Calculated properties

At the r2SCAN level, an interstitial N atom in B1 MgO (charge state -1) (remark: rough, as an atom is too loosely held to be harmonic) shows a k_stretch(N–O) for the nearest O of 27.3 eV/Å², a N–Mg bond-stretching force constant (2 nearest Mg neighbours) of 13.3 eV/Å² and a radial force constant per pair for the 3rd to 4th shortest N–Mg distances of 5.7 eV/Å².